DFT results

| crystal | space group | system | theory | remark | result |
|---|---|---|---|---|---|
| Ta5MoC3N3 | P3m1 | -1% uniaxial strain along [11-20] | revPBE | - | density of states within about 0.4 eV of the Fermi level 0.342 states/eV per atom |
| orthorhombic ordered Zr1.5Ti0.5N | Imma | Ima2-ordered | revTPSS | - | density of states within about 0.4 eV of the Fermi level 0.518 states/eV per atom |
| hexagonal MoFeCo2P2 | P-62m | ε_[0001] = +3%, uniaxial | PBE | - | density of states within about 0.4 eV of the Fermi level 0.750 states/eV per atom; spin polarisation near the Fermi level -16.50 %; largest spin moment on one atom 1.848 μB; energy relative to the unstrained cell 8.367 meV/atom; uniaxial stress, positive in tension 7.658 GPa |
| rhombohedral Zr3O | R32 | ε_[11-20] = -1%, uniaxial | LDA | - | density of states within about 0.4 eV of the Fermi level 0.634 states/eV per atom; energy relative to the unstrained cell 0.832 meV/atom; uniaxial stress, positive in tension -1.487 GPa |
| trigonal Ta2WMoSe8 | P3m1 | +3% equibiaxial strain in (0001) | LDA | doubtful | density of states within about 0.4 eV of the Fermi level 0.361 states/eV per atom |
| monoclinic Zr3TiPt4Si4 | Pm | -1% equibiaxial strain in (001) | PBEsol | doubtful: the average over energy may be far from the value at the Fermi level itself, and can even change the other way | density of states within about 0.4 eV of the Fermi level 0.320 states/eV per atom |
| trigonal TiCrAlC | P3m1 | at 2 gigapascals | PBE | - | density of states within about 0.4 eV of the Fermi level 0.615 states/eV per atom |
| monoclinic ordered Ta0.5Nb0.5W | C2/m | C2/m configuration, 44% heteroatomic pairs | SCAN | - | density of states within about 0.4 eV of the Fermi level 0.652 states/eV per atom |
| monoclinic Hf3TaTi4Si8 | Pm | - | WC | doubtful: the average over energy may be far from the value at the Fermi level itself, and can even change the other way | density of states within about 0.4 eV of the Fermi level 0.368 states/eV per atom |
| monoclinic In5AlN3Sb3 | Pm | in the Ga5AlN3Sb3 lattice | LDA | - | density of states within about 0.4 eV of the Fermi level 0.244 states/eV per atom |
| orthorhombic WRu3O8 | Pmmm | +0.5% equibiaxial strain in (001) | PBEsol | - | density of states within about 0.4 eV of the Fermi level 0.743 states/eV per atom; energy relative to the unstrained cell 0.873 meV/atom; mean in-plane stress, positive in tension 3.149 GPa |
| trigonal HfZrTaN3 | P3m1 | at 5 gigapascals | r2SCAN | - | density of states within about 0.4 eV of the Fermi level 0.342 states/eV per atom |